Computed values

gallium yttrium nitride GaY3N4 [Pm, No. 6] / DFT (PBEsol) / hole mass (harmonic mean over directions): 0.589 m_e
CaSiO3 [Pnma] / DFT-LDA (remark: doubtful) / hole mass (harmonic mean over directions): 1.020 m_e
ordered Sn1.5Si1.5N4 [P-6, No. 174] / r2SCAN meta-GGA (remark: doubtful) / hole mass (harmonic mean over directions): 1.525 m_e
SnSiGe2O8 [P2/m, No. 10], +2.25% shear strain between [001] and [010] / PBEsol+D3(BJ) (remark: doubtful: the differences between the cells may be largely numerical noise or rounding) / hole mass (harmonic mean over directions): 1.431 m_e